A surface O atom (bonded to 3 Mo, and to Si of the adsorbate; 0.3 Å above the adsorbate-free surface's top heavy atom) beside reacted SiF4 (split into F3Si (on O) and F (on Mo)) on Mo(110)-(2×1) with 0.5 ML of O in threefold hollow sites (coverage 0.89 × 10¹⁴ cm⁻²) was studied in r2SCAN+rVV10 (remark: other products may be lower), where its shortest O–Mo bond length equals 2.13 Å, its d_max(O–Mo) equals 2.29 Å and its substrate–adsorbate bond distance d(O–Si) equals 1.63 Å.